First-principles data

Formula	Symmetry	Case	Method	Remark	Result
cubic carbon (C)	Fd-3m, No. 227	substitutional Pd dopant, charge 0, spin 1, about C3v symmetry, nucleus: C with 4 C at 1.48 to 1.56 Å, 2.59 Å from the atom with the most spin, mean of 6 alike	PBEsol on HSE06 geometries	-	¹³C isotropic hyperfine parameter a_iso -2.42 MHz; ¹³C anisotropic hyperfine parameter b (A∥ = a + 2b) 0.78 MHz; Voronoi spin population of the atom 0.017 electrons
3C-SiC	F-43m	Rh on Si's site, 3C polytype, charge 0, spin 1/2, about C3v symmetry, nucleus: C with 4 Si at 1.88 to 1.89 Å, 4.78 Å from the atom with the most spin, mean of 3 alike	r2SCAN on HSE06 geometries	in a test radical the isotropic part was over 25% off the all-electron value	¹³C isotropic hyperfine parameter a_iso 23.5 MHz; ¹³C anisotropic hyperfine parameter b (A∥ = a + 2b) 0.96 MHz